[DFT-PBEsol] SrTeH2F4 [P-1] (remark: doubtful: the cell and its end members may not have kept one structure): ΔE_mix vs. C2/m SrTeF₆ and C2/m SrTeH₆ = 60.14 meV per atom